Calculated properties

intermetallic Co6Pd (C2/m), (100) facet, 11.8 Å thick / GGA-PBEsol / mean nearest-neighbour (NN) spacing: 2.378 angstrom / vertical distance between the film's topmost and bottommost nuclei: 11.09 angstrom / shortest interatomic distance: 2.258 angstrom
L21 ZrCu2Al, (110) facet, 4.4 Å thick / GGA-PBEsol / mean nearest-neighbour (NN) spacing: 2.635 angstrom / vertical distance between the film's topmost and bottommost nuclei: 2.715 angstrom / shortest interatomic distance: 2.597 angstrom
Rh2 S7 Ta2 Te1, two-dimensional crystal / GGA-PBE / mean nearest-neighbour (NN) spacing: 2.415 angstrom / geometric thickness (center to center of the outermost atoms): 3.274 angstrom / a-axis lattice constant: 3.505 angstrom / lattice constant b: 11.63 angstrom / average distance from Te to its 3 nearest neighbors: 2.626 angstrom / average distance from S to its 3 nearest neighbors: 2.454 angstrom
hafnium zirconium carbide Hf4ZrC5 (C2/m), (110) facet, 9.3 Å thick / GGA-PBEsol / mean nearest-neighbour (NN) spacing: 2.169 angstrom / vertical distance between the film's topmost and bottommost nuclei: 8.297 angstrom / shortest interatomic distance: 2.035 angstrom
2H-PbI2 (P-3m1), two-dimensional crystal, 2-layer-thick film / PBE+D3(BJ) / mean nearest-neighbour (NN) spacing: 3.240 angstrom / geometric thickness (center to center of the outermost atoms): 10.80 angstrom / avg. interlayer spacing: 7.004 angstrom
intermetallic TaW2 (Fmmm), (001) facet, 6.8 Å thick / GGA-PBEsol / mean nearest-neighbour (NN) spacing: 2.741 angstrom / vertical distance between the film's topmost and bottommost nuclei: 4.461 angstrom / shortest interatomic distance: 2.741 angstrom
intermetallic TiMg (Pm-3m), (110) facet, 11.8 Å thick / GGA-PBEsol / mean nearest-neighbour (NN) spacing: 2.837 angstrom / vertical distance between the film's topmost and bottommost nuclei: 10.31 angstrom / shortest interatomic distance: 2.739 angstrom
δ-HfN, (001) facet, 6.8 Å thick / GGA-PBE / mean nearest-neighbour (NN) spacing: 2.204 angstrom / vertical distance between the film's topmost and bottommost nuclei: 4.732 angstrom / shortest interatomic distance: 2.133 angstrom
As1 Ga1 In1 P1 (Cm), (010) facet, 6.1 Å thick / GGA-PBEsol / mean nearest-neighbour (NN) spacing: 2.429 angstrom / vertical distance between the film's topmost and bottommost nuclei: 4.749 angstrom / shortest interatomic distance: 2.320 angstrom
Bi1 La2 Sb1 (R-3m), (11-20) facet, 6.9 Å thick / GGA-PBEsol / mean nearest-neighbour (NN) spacing: 3.195 angstrom / vertical distance between the film's topmost and bottommost nuclei: 4.815 angstrom / shortest interatomic distance: 3.133 angstrom
titanium silicide TiSi (Cmmm), (010) facet, 4.1 Å thick / GGA-PBEsol / mean nearest-neighbour (NN) spacing: 2.601 angstrom / vertical distance between the film's topmost and bottommost nuclei: 2.080 angstrom / shortest interatomic distance: 2.581 angstrom
Hf1 Se2 Te2 Zr1 (Pm), two-dimensional crystal, number of layers: 1 / PBE+D3(BJ) / mean nearest-neighbour (NN) spacing: 2.738 angstrom / geometric thickness (center to center of the outermost atoms): 3.393 angstrom / a-axis lattice constant: 3.824 angstrom / lattice constant b: 6.618 angstrom
intermetallic MnCoPdNi (Pmm2), (110) facet, 8.6 Å thick / GGA-PBE / mean nearest-neighbour (NN) spacing: 2.476 angstrom / vertical distance between the film's topmost and bottommost nuclei: 6.746 angstrom / shortest interatomic distance: 2.408 angstrom
Ge1 O4 Zn3 (R3m), (11-20) facet, 6.8 Å thick / GGA-PBE / mean nearest-neighbour (NN) spacing: 1.909 angstrom / vertical distance between the film's topmost and bottommost nuclei: 5.577 angstrom / shortest interatomic distance: 1.829 angstrom
Mg3P2 (P-3m1), (11-20) surface, 10.3 Å film / GGA-PBEsol / mean nearest-neighbour (NN) spacing: 2.553 angstrom / vertical distance between the film's topmost and bottommost nuclei: 8.478 angstrom / shortest interatomic distance: 2.499 angstrom
intermetallic RhCo (P63/mmc), (10-10) facet, 4.5 Å thick / GGA-PBEsol / mean nearest-neighbour (NN) spacing: 2.454 angstrom / vertical distance between the film's topmost and bottommost nuclei: 3.249 angstrom / shortest interatomic distance: 2.408 angstrom
intermetallic MgPb3 (P-6m2), (11-20) facet, 7.0 Å thick / GGA-PBE / mean nearest-neighbour (NN) spacing: 3.165 angstrom / vertical distance between the film's topmost and bottommost nuclei: 4.770 angstrom / shortest interatomic distance: 3.110 angstrom
CuPt-ordered Ga2PAs, (11-20) facet, 9.8 Å thick / r²SCAN / mean nearest-neighbour (NN) spacing: 2.364 angstrom / vertical distance between the film's topmost and bottommost nuclei: 8.465 angstrom / shortest interatomic distance: 2.315 angstrom
Ni3Te2 (P21/m), (100) surface, 12.2 Å film / GGA-PBE / mean nearest-neighbour (NN) spacing: 2.527 angstrom / vertical distance between the film's topmost and bottommost nuclei: 9.754 angstrom / shortest interatomic distance: 2.479 angstrom
FeCu3 (P4/mmm), (110) surface, 3.6 Å film / GGA-PBE / mean nearest-neighbour (NN) spacing: 2.475 angstrom / vertical distance between the film's topmost and bottommost nuclei: 1.752 angstrom / shortest interatomic distance: 2.383 angstrom
sodium manganese nitride Na2MnN2 (P-3m1), (11-20) facet, 7.4 Å thick / GGA-PBEsol / mean nearest-neighbour (NN) spacing: 2.010 angstrom / vertical distance between the film's topmost and bottommost nuclei: 7.623 angstrom / shortest interatomic distance: 1.675 angstrom
NbWSe4 (C2/m), sheet, 2 layers / r2SCAN+D3(BJ) / mean nearest-neighbour (NN) spacing: 2.543 angstrom / geometric thickness (center to center of the outermost atoms): 9.856 angstrom / avg. interlayer spacing: 6.456 angstrom
corundum-type In2O3 (R-3c), (0001) facet, 14.8 Å thick / GGA-PBE / mean nearest-neighbour (NN) spacing: 2.118 angstrom / vertical distance between the film's topmost and bottommost nuclei: 12.56 angstrom / shortest interatomic distance: 2.009 angstrom
NiBiP (Pca21), (100) surface, 12.0 Å film / GGA-PBEsol / mean nearest-neighbour (NN) spacing: 2.361 angstrom / vertical distance between the film's topmost and bottommost nuclei: 10.83 angstrom / shortest interatomic distance: 2.163 angstrom